IrAl(110) / SiO2(0001) α-quartz (O-terminated) coincidence interface containing interstitial H, one solute atom per 1.27 nm², matched at 10:6 surface cells, rotated by 0°, SiO2 strained by 1.4% and -0.6%
functional: RPBE
remark: not checked against measurements; an idealized interface, with no sites tried inside the SiO2; the partner has distorted
segregation energy for the energetically preferred site, interstitial solute in bulk IrAl as reference (negative = stable segregation): -2.38 eV